Simulation summary

r²SCAN with half a core hole predicts that an O atom (neighbours In at 2.06 Å (which has 5 O), In at 2.15 Å (6 O), In at 2.20 Å (6 O), In at 2.36 Å (6 O)) in amorphous indium gallium oxide with an atomic In:Ga ratio of 2:1 (pristine structure from quench run 3, 1 eV line broadening, absolute energy scale set by the measured peak of ZnO) (remark: such values missed their lab check; a learned potential made the glass) has an O K-edge XANES onset energy at σ = 0.25 Mb of 531.20 eV, an absorption-weighted mean photon energy ⟨E⟩ at the O K edge from 528 to 548 eV of 538.37 eV, a 1st peak energy in O K-XANES (of 3 peaks) of 533.0 eV, an E_peak (O K-edge XAS, 2nd of 3 peaks) of 535.2 eV and a position of the 3rd of 3 oxygen K-edge X-ray absorption peaks of 539.0 eV. harmonic transition-state theory on RPBE//rev-vdW-DF2 predicts that the reaction cyclo[CCHCH2CHCHCHCHCH]* → cyclo[CCCH2CHCHCHCHCH]* + H* on Rh(100) has a log10(k1/s⁻¹), forward step, T = 200 °C of 8.3, a log10(k1/s⁻¹), forward step, T = 300 °C of 9.1, a log10(k1/s⁻¹), forward step, T = 400 °C of 9.7 and a log10 of the reverse rate constant in s⁻¹ at 300 °C, per site at unit coverages of 7.4. r²SCAN on HSE06 geometries predicts that the yttrium-fluorine pair (Y_Hf–F_O) in zircon-type hafnium silicate (charge +1, spin 1/2, about Cs symmetry, nucleus: O with 1 Si at 1.69 Å, 1 Hf at 2.27 Å and 1 Y at 2.45 Å, with the most spin) (remark: in a test radical the isotropic part was over 25% off the all-electron value) has an a_iso(¹⁷O) of -51.7 MHz and an anisotropic ¹⁷O hyperfine coupling constant b (A∥ = a + 2b) of -67.6 MHz. r2SCAN meta-GGA gives an extra Co atom in amorphous HfAl2O5 (charge +2, mean over cells) (remark: a learned potential made the glass) an atoms-in-molecules charge of Co at the migration TS of 1.25 e, a total spin magnetic moment at the top of the migration barrier of 3 μB, a nearest-neighbor distance of Co at the transition state of migration of 1.81 Å and a saddle-point strain energy of the amorphous network during migration of 3.74 eV. RPBE on r²SCAN geometries predicts that vacancy-mediated lanthanum diffusion in cubic trimolybdenum silicide (space group Pm-3n) (Mo-substitutional, in a pair with V_Mo, rich limits at Δμi = 0 or zero vacancy formation energy, whichever is reached first, without other compounds) (remark: the same calculation in r2SCAN missed its lab check; diffusion in real samples may be far faster) has a Q with thermal equilibrium vacancies (Mo-rich limit) of 3.70 eV and a Q with thermal equilibrium vacancies (Si-rich limit) of 3.29 eV. HSE06 on r²SCAN geometries predicts that a Ga atom (bonded to 5 O; 3.09 Å from the defect) at an O vacancy with one H 4.2 Å away (charge -1; as H on metal; the missing O was bonded to 2 In and 1 Zn; the metals nearest to the vacant site are In at 1.6 Å, In at 1.8 Å, Zn at 2.2 Å, Zn at 2.6 Å and In at 3.4 Å) in InGaZnO4 (amorphous, low density, 5.24 g/cm³) (remark: such values missed their lab check; a learned potential made the glass; metals trap two of the electrons, and in HSE06 such forms are almost never as stable as charge +1) has a C_Q(⁷¹Ga) of 12.8 MHz. HSE06-D3//r²SCAN+rVV10 predicts that atomic N adsorbed on InP(100)-(2×2), ending in P dimers with one H each (coverage 0.72 per nm², reacted: NH (with H from the surface, on In and P)) (remark: not checked against measurements; other products may be lower) has an E_ads for reactive adsorption from the gas phase (negative if exothermic) of -4.13 eV. r2SCAN meta-GGA predicts that tetragonal titanium dioxide (space group I4_1/amd) (anatase structure, uniaxial tension along [100], all other stress components relaxed) (remark: past the first instability in r2SCAN) has a bond distance r_Ti–O (bond with the largest elongation, ε_tensile = 20%) of 2.282 Å, a bond distance r_Ti–O (bond with the largest elongation, ε_tensile = 22.5%) of 2.328 Å, a bond distance r_Ti–O (bond with the largest elongation, ε_tensile = 25%) of 2.375 Å and a bond distance r_Ti–O (bond with the largest elongation, ε_tensile = 27.5%) of 2.422 Å. harmonic transition-state theory on RPBE//rev-vdW-DF2 predicts that the reaction Zn(C2H5)F* → ZnF* + C2H5* on Pt(111) (remark: the saddle is mainly another motion than the bond's breaking) has a log10(k1/s⁻¹), forward step, T = 200 °C of 10.7, a log10(k1/s⁻¹), forward step, T = 300 °C of 11.1, a log10(k1/s⁻¹), forward step, T = 400 °C of 11.3, a log10 of the reverse rate constant in s⁻¹ at 300 °C, per site at unit coverages of 1.1 and a log10 of the reactive sticking probability at 300 °C of -3.7. B2GP-PLYP-D3(BJ)//ωB97X-D3(BJ) gives gaseous LaCl3(py) (name: trichloro(pyridine)lanthanum) (remark: not checked against measurements) a vertical ionization potential of 10.51 eV, a first adiabatic ionization energy of 9.38 eV, a vertical electron affinity EA_v of 0.74 eV, an adiabatic electron affinity of 1.34 eV and a vertical detachment energy (VDE) of the anion of 1.70 eV. harmonic transition-state theory on r²SCAN+rVV10//rev-vdW-DF2 predicts that the reaction Mo(C6H6)2* + O* → Mo(cyclo[CCHCHCHCHCH])(C6H6)* + OH* on Mo(111) (remark: the same calculation in rev-vdW-DF2 missed its lab check on barriers; an adsorbate's ring lies on the surface, and has nearly left its metal) has a log10 of the reverse rate constant in s⁻¹ at 300 °C, per site at unit coverages of -25.6. harmonic transition-state theory on r²SCAN+rVV10//rev-vdW-DF2 gives the reaction Mo((CH3)3CN)2(N(CH3)2)2* → Mo((CH3)3CN)2(N(CH3)2)* + N(CH3)2* on Si-terminated tetragonal MoSi2(112) precovered with 3.6 I per nm² (lateral cell area: 1.65 nm²) (remark: the same calculation in rev-vdW-DF2 missed its lab check on clean surfaces' barriers; any barrier to entering the layer is left out; no saddle was found on the path; may be too fast, as any rise to the separated fragments isn't counted) a log10 of the reactive sticking probability at 300 °C, assuming no blocking by the layer of 0.0. rev-vdW-DF2 gives the band of the O-H stretch of hydrogen-bonded OH bonded to two Al and Ru (one mode per cell) at the reacting site after the step Ru(dmbd)(CO)3 → Ru(dmbd)(CO)2* + CO (dmbd = 2,3-dimethylbutadiene) on hydroxylated α-Al2O3(0001) (15.3 bridging OH/nm²) (A_cell = 1.4 nm²) (remark: such values missed their lab check in r2SCAN+rVV10; the product may have lower forms) a ν̃_harm of 3282 cm^-1. DD-RSH-CAM predicts that niobium replacing aluminum (Nb_Al) in monoclinic indium aluminum nitride (InAl7N8) (space group Cm) (ordered-alloy cell, site 4b, N coordination number 4, mean interatomic distance to these N atoms 1.90 Å) has a full width at half maximum of the emission band at room temperature for hole capture at charge +1 of 0.65 eV. r²SCAN+rVV10//rev-vdW-DF2 gives RuCl(CO)/RuAl(110) with mixed Al/Ru termination (remark: the same calculation in rev-vdW-DF2 missed its lab check; the slab's lower magnetic state isn't used) a ΔE_form, energy zero set by solid Ru and CH4, H2O, HCl and H2 gases of 0.62 eV. harmonic transition-state theory on optB88-vdW//rev-vdW-DF2 gives the splitting of surface-bound Mo(NH3)(PF3)4 into surface-bound Mo(NH2)(PF3)4 and one hydrogen adatom on the (001) face of beta-Mo2N terminated by molybdenum and nitrogen (remark: the same calculation in rev-vdW-DF2 missed its lab check on barriers) a log10(k1/s⁻¹), forward step, T = 200 °C of 6.5, a log10(k1/s⁻¹), forward step, T = 300 °C of 7.5, a log10(k1/s⁻¹), forward step, T = 400 °C of 8.2 and a log10 of the reverse rate constant in s⁻¹ at 300 °C, per site at unit coverages of -6.9.